First-principles data

compound; symmetry; case; functional; remark; result; expt.
ramsdellite MnO₂(1 0 0); -; t_film = 4.5 Å; DFT-LDA; not the ground state; magnetic moment 1.00 μB per atom; -
Co₂GeNiSi(11-20); P3m1; t_film = 7.6 Å; DFT (PBEsol); -; "mean distance to the nearest neighbour 2.306 Å; distance between the film's outermost nuclei 5.981 Å; shortest distance between two atoms 2.182 Å"; -
Mn₃Zn₂Al intermetallic; P4/mmm; (1 1 0) facet, t_film = 7.8 Å; DFT (PBE); -; "density of states within about 0.2 eV of the Fermi level 0.899 states/eV per atom; spin polarisation near the Fermi level -33.02 %; largest spin moment on one atom 3.538 μB"; -
Sc3TiN4; Pm-3m; -; DFT (PBEsol); doubtful: it includes the strain energy of another functional's geometry; energy of mixing from ScN and TiN in the Fm-3m structure 12.16 meV/atom; -
antifluorite Cl₆K₂Re; Fm-3m; -; DFT (r2SCAN); not the ground state; largest spin moment on one atom 2.497 μB; ordered moment = 2.7 μB (for Re, neutron diffraction)
Pb6S5Se; P2/m; -; BLYP; doubtful; hole mass (harmonic mean over directions) 0.148 m_e; -
NbPt₂Al₃ intermetallic; Pmc2₁; substitutional Cu impurity at the Pt site (11-fold site), 1 in every 8 substituted; PET-OMAD-S (machine-learned potential); -; substitution energy 1.22 eV; -
MoW₂Sn₆ intermetallic; C222; -; DFT (r2SCAN); -; formation energy 0.45 eV per atom; -